Simulation summary

[transition-state theory on RPBE//r²SCAN+rVV10] dimer-reconstructed Si(100)-(2×1) surface with each dimer atom capped by one H, etch step (*Si)2SiCl2 → the surface without it + SiCl2(g) (SiCl2 leaving; once the site has reacted with 1 HCl), lateral cell area of 1.18 nm² (remark: r2SCAN+rVV10 missed its lab check on barriers; a spin crossing wasn't calculated; its electronic state is in doubt; the products lie above the transition state; the saddle may be that of another motion): log10 of the rate constant of crossing the barrier in s⁻¹ (25 °C) = -22.0, log10 of the rate constant of crossing the barrier in s⁻¹ (250 °C) = -6.2, log10 of the rate constant of crossing the barrier in s⁻¹ (600 °C) = 2.2
[r²SCAN+rVV10] vitreous InGaZnO4, one H2 molecule, at one cell's bottleneck, in a ring of 1 Ga, 1 In, 2 Zn and 4 O atoms, centred 2 Å from the nearest atom of the undisturbed glass, closest contact H to Zn 1.97 Å, at the transition state (remark: a learned potential made the glass; bonds of the glass change; for the intact gas, which may also react with the glass): harmonic wavenumber of the guest with the glass held still (highest mode) = 4120 cm-1, harmonic wavenumber of the guest with the glass held still (2nd highest mode) = 940 cm-1, harmonic wavenumber of the guest with the glass held still (3rd highest mode) = 770 cm-1, harmonic wavenumber of the guest with the glass held still (4th highest mode) = 710 cm-1, harmonic wavenumber of the guest with the glass held still (5th highest mode) = 510 cm-1
[hybrid DFT (HSE06)] rutile TiO2 in P42/mnm, Mg on Ti's site, charge -1, spin 1/2, about Cs symmetry, nucleus: Ti with 6 O at 1.85 to 2.10 Å, 2.1 Å from the atom with the most spin (remark: this charge is never the stable one): isotropic ⁴⁷Ti hyperfine coupling a = 3.15 MHz, axial ⁴⁷Ti hyperfine coupling b (A∥ = a + 2b) = -0.19 MHz, quadrupole coupling eQVzz/h of ⁴⁷Ti = -13.3 MHz, field-gradient asymmetry η = 0.26, net spin on the atom (in its Voronoi cell) = -0.022 electrons, net s spin on the atom (in its PAW sphere) = -0.001 electrons
[optB88-vdW//rev-vdW-DF2] reaction Cu(hfac)2* → Cu(CF3C(O)CC(CF3)O)(hfac)* + H* on Al-terminated θ-CuAl2(001) precovered with 15.9 Al per nm², 1.83 nm² cell, hfac: hexafluoroacetylacetonate (remark: the same calculation in rev-vdW-DF2 missed its lab check on clean surfaces' barriers; only an estimate, as no saddle converged; it binds differently on the clean surface): energy of the transition state less that on the clean surface, both relative to the gas = 1.91 eV
[CCSD(T)//ωB97X-D3(BJ)] gas-phase dissociative ionization e⁻ + PHEt → PEt + H⁺ + 2 e⁻ (remark: not checked against measurements): thermochemical threshold energy at 0 K = 16.79 eV
[rev-vdW-DF2] reaction cyclo[CH2CHCHCHCHCH]* → C6H6* + H* on Si-terminated Mo3Si(110) (remark: this method missed its lab check): activation barrier from the adsorbed reactant = 1.14 eV
[optB86b-vdW] polar AbA BcB configuration of parallel bilayer MoSe2, ε_xx = ε_yy = +1%, atomic planes listed from the bottom, A/B/C for anions and a/b/c for cations (remark: not checked against measurements): electrostatic potential step (vacuum above minus below) = -56.2 mV, interlayer shear mode of rigid layers = 17.8 cm-1, interlayer breathing mode of rigid layers = 29.4 cm-1, splitting of the top two valence bands at K = 61 meV, mean electrostatic potential at the upper layer's atoms minus the lower's = -53.6 mV
[DFT (r2SCAN)] wurtzite-type GaN with boron substituted on 8.33% of the cation sites, (0001) film, in-plane biaxial strain -1%, a single quasi-random Ga44B4N48 configuration, best (lowest) unconstrained path found for reversing P in 48 f.u. (remark: not checked against measurements): switching barrier = 114.0 meV per formula unit
[LAK on r²SCAN geometries] a-InGaZnO (In:Ga:Zn = 3:1:2), In atom (bonded to 5 O; to 6 O without the defect; 2.06 Å from the defect) at an O vacancy (charge +2; the missing O was bonded to 1 In, 2 Ga and 1 Zn; nearest metals Zn at 2.0 Å, In at 2.1 Å, Ga at 2.2 Å, Ga at 2.3 Å and In at 3.7 Å) (remark: such values missed their lab check, which had only other elements; a learned potential made the glass; includes a lasting rearrangement of the glass): quadrupole coupling C_Q of ¹¹⁵In = -327 MHz
[PBE0-D3(BJ)//ωB97X-D3(BJ)] the gas-phase ion-pair formation e⁻ + GeH2I2 → GeH2I⁺ + I⁻ + e⁻ (remark: not checked against measurements): thermochemical threshold energy at 0 K = 7.47 eV
[r²SCAN+rVV10] shorted metal-ferroelectric-metal structure of Pca2_1 Hf0.5Zr0.5O2(001) with Ti-terminated TiN(111) as top and bottom electrodes, 8 cation planes thick, ordered alloy, rock-salt TiN strained to fit the film, abrupt single-domain model, polarization counted from cubic fluorite, with 1/2 O added for each outermost cation at its top interface, polarized toward the top interface, at the interface that the polarization points away from (remark: not checked against measurements): distance from the film's outermost cations to the electrode's first plane = 2.77 Å, buckling of the electrode's first plane = 0.17 Å, Bader charge of the nearer half of the electrode = 6.14 e/nm², mean Bader charge of the film's outermost O = -1.40 e, greatest height of the film's O beyond its outermost cations = 1.66 Å
[rev-vdW-DF2] Ti(0001) with one Ti atom 4.5 Å below the surface replaced by C, C moves off-site on relaxation (remark: magnetic, but relaxed without spin; metastable, as a structure with a displaced host atom lies over 1 eV lower): height of C above the clean surface's top atoms = -5.60 Å, displacement of C from the lattice site = 1.94 Å, distance from C to the nearest Ti = 2.05 Å, Bader charge of C = -1.80 e, largest displacement of a host atom = 0.14 Å
[ωB97M-V//ωB97X-D3(BJ)] gaseous ReCl2⁻, anion of: rhenium dichloride: ground-state spin multiplicity = 5
[PBE0-D3(BJ)] gas-phase reaction Zr(SiH3)Cl3 → Zr(SiH3)Cl2 + Cl (remark: not checked against measurements): bond dissociation enthalpy at 298 K = 496.2 kJ/mol, reaction entropy at 298 K and 1 bar = 153 J/(mol K)
[r²SCAN+rVV10//rev-vdW-DF2] the reaction IrCp(CO)2* + O* → Ir(CO)2* + cyclo[CH(O)CHCHCHCH]* on Ir(111) (remark: the same calculation in rev-vdW-DF2 missed its lab check; the saddle is only one stage's, and another may be higher; DFT didn't follow the whole path): activation barrier from the separately adsorbed reactants = 1.61 eV
[rev-vdW-DF2] Ru(PhEt)(chd) adsorbed on Ru(0001) precovered with 5.0 O per nm², 1.59 nm² cell, PhEt: ethylbenzene, chd: 1,3-cyclohexadiene (remark: this method missed its lab check on clean surfaces): adsorption energy (negative if bound) = -1.82 eV, change in adsorption energy from the clean surface (positive if weaker) = 0.12 eV
[r²SCAN+rVV10] bridged organosilica glass (SiCOH) with 25% CH2 and 75% O bridges (simulated as Si32C16O48H32), reaction Si-O + HBr → Si-Br + H-O of one molecule with one Si-O bond, at one Si–O–Si linkage of 130°, 1.63 Å breaking bond selected for a low-energy saddle point, target Si bonded to 3 O and 1 C, leaving O to 2 Si (remark: barely checked against measurements; the glass is a bond-switching model; probably about 0.2 eV too low, to judge by coupled cluster on molecules; the attacked bond doesn't fully break): transition-state energy (relative to the free gas and the empty glass) = 0.80 eV, activation barrier (from the molecule's lowest state beside the bond) = 1.06 eV
[B2GP-PLYP-D3(BJ)//ωB97X-D3(BJ)] the gas-phase dissociative ionization e⁻ + ZnH(hmds) → Zn(hmds)⁺ + H + 2 e⁻, hmds: bis(trimethylsilyl)amido (remark: not checked against measurements): thermochemical threshold energy at 0 K = 10.74 eV
[r²SCAN-D4/SMD//B3LYP-D4] reaction of the SiGe model cluster SiH2(GeH3)-GeH3 with OH⁻ and N(CH3)4⁺ in water that breaks the Si–Ge bond, microsolvated by 3 additional H2O, c(preassociated etchant) = 1 mol/L, associative path (remark: this method missed its lab check; a structure keeps a stray imaginary mode; the vibrations don't confirm a saddle; ωB97M-V's barriers for Ge and SiGe are far above those from measured etch rates): Gibbs energy barrier at 25 °C (largest rise from the reactants or any minimum reached first) = 50.0 kJ/mol, log10 of the Eyring rate per bond in s⁻¹ (25 °C, 1 mol/L of preassociated etchant) = 4.0
[RPBE ΔSCF on r²SCAN+rVV10 geometries] bare C54-TiSi2(001), surface Ti atom (bonded to 8 Si, and to F of the adsorbate; 0.1 Å above the adsorbate-free surface's top heavy atom) beside intact adsorbed WF6, coverage 0.64 per nm² (remark: its lab check passed, but had no case like this; the thin slab distorts; the surface is metastable, as it has a lower form; at best metastable, as a reacted form is lower): core-level Ti 2p3/2 binding-energy shift (relative to the substrate's own line) = 0.86 eV
[rev-vdW-DF2] reaction SiF* + H* → HF* + Si* on Ru/Si-terminated CsCl-type RuSi(110): F-Si distance in the transition state (breaking bond) = 2.00 Å, F-H distance in the transition state (forming bond) = 1.15 Å, magnitude of the transition state's imaginary frequency (rigid slab) = 851 cm-1, net Bader charge on the adsorbate in the transition state = 0.38 e, zero-point correction to the forward barrier = -0.08 eV
[DFT (PBEsol)] C in Fd-3m, #227, hydrostatic tensile loading: hydrostatic tensile stress (at 12% mean linear strain) = 79.8 GPa, hydrostatic tensile stress (at 14% mean linear strain) = 82.8 GPa, hydrostatic tensile stress (at 16% mean linear strain) = 84.2 GPa, hydrostatic tensile stress (at 18% mean linear strain) = 84.3 GPa, hydrostatic tensile stress (at 20% mean linear strain) = 83.3 GPa, hydrostatic tensile stress (at 22% mean linear strain) = 81.5 GPa
[scalar-relativistic CCSD(T)] an isolated pair of neutral Ge and La atoms, lowest electronic state found, relative to the separate atoms (remark: not checked against measurements): interaction energy (0.4 Å apart) = 4939.1 eV, interaction energy (0.45 Å apart) = 3467.8 eV, interaction energy (0.5 Å apart) = 2518.7 eV, interaction energy (0.6 Å apart) = 1426.2 eV, interaction energy (0.7 Å apart) = 850.9 eV, interaction energy (0.9 Å apart) = 316.1 eV
[r²SCAN+rVV10] amorphous SiO2 surface with an OH density of 4.1 nm⁻², reaction benzaldehyde → C7H6O* (in which the surface's O-Si bond parts), lateral cell area: 1.45 nm² (remark: one patch of a glass that a learned potential made; the slab has a lower form): length of the new C-O bond in the product = 1.40 Å, length of the new O-Si bond in the product = 1.64 Å